DFT results

## monoclinic HfO2 (space group P21/c), Sr on Hf's site, net spin 1 μB at charge +1 and 0 μB at charge 0, in a metastable form at charge 0
HSE06 results
E(+/0) - E$_{VBM}$: 0.66 eV
E$_{CBM}$ - E(+/0): 5.06 eV

## zinc-blende silicon carbide, Re at the C position
HSE06 results
remark: spin-orbit coupling matters here, and is left out; less sure for a partly filled d or f shell
E(2+/+) - E$_{VBM}$: 0.73 eV
E$_{CBM}$ - E(2+/+): 1.50 eV
E(+/0) - E$_{VBM}$: 1.77 eV
E$_{CBM}$ - E(+/0): 0.46 eV